{"formula": "amorphous InGaZnO4 (cooled at 3 K/ps)", "case": "O atom (bonded to 2 In and 1 Zn at 1.89 to 2.14 Å), defect-free, quenched sample 4", "xc": "LAK on r2SCAN geometries", "remark": "such values missed their lab check; a learned potential made the glass", "¹⁷O quadrupolar coupling constant C_Q [MHz]": 5.06}
{"formula": "the gas-phase dissociative ionization e⁻ + Nb(NtBu)(NEt2)2 → Nb(NtBu)(NEt2)⁺ (rearranged) + NEt2 + 2 e⁻", "xc": "B2GP-PLYP-D3(BJ)//ωB97X-D3(BJ)", "remark": "not checked against measurements", "thermodynamic threshold (T = 0 K) [eV]": 9.17}
{"formula": "CH2CO* → CHCO* + H* on W(110)", "xc": "RPBE//rev-vdW-DF2", "transition-state energy relative to the adsorbed reactant [eV]": 0.49, "transition-state energy referenced to the vapour-phase reactant [eV]": -1.53}
{"formula": "elementary step cyclo[C(CHCH2)CHCHCHCH]* → cyclo[C(CHCH)CHCHCHCH]* + H* on the Al/Co-terminated CoAl(110) surface", "xc": "harmonic transition-state theory on rev-vdW-DF2", "remark": "this method missed its lab check on barriers", "log10 of the forward rate constant in s⁻¹ at 200 °C": 11.1, "log10 of the forward rate constant in s⁻¹ at 300 °C": 11.5, "log10 of the forward rate constant in s⁻¹ at 400 °C": 11.8, "log₁₀(k_−1/s⁻¹), reverse step, per site with θ = 1 for each reacting adsorbate, T = 300 °C": 8.0}
{"formula": "gaseous NiH", "case": "name: nickel monohydride", "xc": "ωB97M-V without VV10//ωB97X-D3(BJ)", "μ [D]": 2.69}
{"formula": "uncovered (111) face of rhodium", "case": "Cl atom (in ClSi; bonded to Si) of reacted SiH3Cl (split into ClSi (on Rh) and 3 × H (on Rh)), coverage 1.01 × 10¹⁴ cm⁻²", "xc": "r2SCAN ΔSCF on r2SCAN+rVV10 geometries", "remark": "not checked against measurements; other products may be lower", "Cl 2p3/2 binding energy plus the adsorbate-free surface's work function minus the 2p3/2 binding energy of Cl bonded to Si in gaseous SiH3Cl [eV]": -1.98, "Cl 2p3/2 BE shift, initial-state part (adsorbate-free surface WF added, reference: Cl bonded to Si in gas-phase SiH3Cl) [eV]": 0.72, "Cl 2p3/2 BE shift due to final-state effects, referenced to Cl bound to Si in SiH3Cl vapor (WF of the adsorbate-free surface added to the BE) [eV]": -2.70}
{"formula": "charge-compensated Al/Y co-doped polar orthorhombic Hf0.5Zr0.5O2 (Pca2_1) with Al on 6.25% and Y on 6.25% of cation sites and vacancies on 3.12% of O sites", "case": "zero stress, single Hf14Zr14Al2Y2O62 SQS, lowest-energy unconstrained switching path found, 32 f.u. reversed", "xc": "r2SCAN+rVV10", "V/N_cation at the transition state [Å3]": 33.19, "calculated band gap (at the transition state) [eV]": 4.35}
{"formula": "free pair of neutral antimony and thallium atoms", "case": "lowest electronic state found, unrestricted calculation", "xc": "scalar-relativistic ωB97M-V", "remark": "unlike r2SCAN's", "net number of unpaired electrons at 0.5 Å": 2}
{"formula": "SiO2 on Si0.75Ge0.25(001) coherently strained to Si", "case": "Si dangling bond (backed by two Si and one Ge, a model of the Pb1 centre) near the interface, 1.0 Å into the Si0.75Ge0.25 from interface 1, total charge +1, reaction: Si-H + H in a bond of the channel → bare Si + H2", "xc": "HISS", "remark": "one path at one site in one model; the H2 is bound to the site; the same calculation in HSE06 missed its lab check", "backward barrier [eV]": 0.56}
{"formula": "GaN", "case": "As_Ga, total magnetic moment 1 μB for q = +1 and 0 μB for q = 0", "xc": "HISS", "remark": "one charge is never the lowest (negative U); such values missed their lab check", "emission bandwidth at 0 K for hole capture by a center of charge 0 [eV]": 0.51}
{"formula": "diffusion of the Co vacancy along the coincidence interface of Si-terminated CoSi2(111) with β-Si3N4(0001)", "case": "commensurate 4:1 interface supercell, rotated 0°, Si3N4 strained -1.2%/-1.2%", "xc": "GGA-PBEsol", "remark": "the same calculation in r2SCAN missed its lab check; an idealized interface", "migration energy along [-101] [eV]": 3.01, "migration energy along [1-21] [eV]": 3.01, "lowest activation energy for migration along the boundary minus that in the bulk [eV]": 0.45, "migration barrier in the easiest direction minus the bulk's, plus the segregation energy [eV]": -0.29}
{"formula": "CH3NCH2 adsorbed on Al-terminated γ-TiAl(110)", "xc": "r2SCAN+rVV10//rev-vdW-DF2", "remark": "the same calculation in rev-vdW-DF2 missed its lab check; the slab's lower magnetic state isn't used", "adsorption energy (negative values indicate binding) [eV]": -1.66, "E_f [CH4(g)/NH3(g)/H2(g) reference] [eV]": 1.84}